| crystal | space group | method | result |
|---|---|---|---|
| Sb2TeS2 | R-3m, #166 | HSE06 with spin-orbit coupling | minimum direct gap minus fundamental gap from HSE06 with spin-orbit coupling 0.07 eV; SOC-induced band gap narrowing (HSE06) 0.11 eV |
| Ti6Al2C (10-11) surface | P-3m1, #164 | r²SCAN | surface energy σ 2.18 J/m2 |
| Ba2PtGe3 | P6/mmm, #191 | r²SCAN | volume 27.2 Å3/atom |
| AgAl3As2Se2 | P-4m2 | G₀W₀@r2SCAN (with r2SCAN's spin-orbit coupling added) | calculated spin-orbit-corrected G0W0 minimum direct gap 2.38 eV; calculated difference between the direct and fundamental band gaps (G0W0+SOC) 0.00 eV |